Calculated properties

## MgCN2 in R-3m, -1% uniaxial strain along [11-20]
r²SCAN results
calculated direct band gap: 5.243 eV